formula, symmetry, case, theory, remark, CBM depth below vacuum [eV]
rhombohedral NaCd4As3 (11-20), "R-3m, No. 166", slab thickness = 4.4 Å, DFT-LDA, -, 4.0
monoclinic ordered GaTe0.5Se0.5, "C2/m, No. 12", "atomically thin sheet, 3-layer-thick film", MS0, -, 4.0
orthorhombic manganese(II) titanate (001), "Pnma, No. 62", slab thickness = 10.2 Å, GGA-PBEsol, not the ground state, 3.8
cubic SrAuP (001), "P213, No. 198", slab thickness = 9.8 Å, HLE16, -, 3.8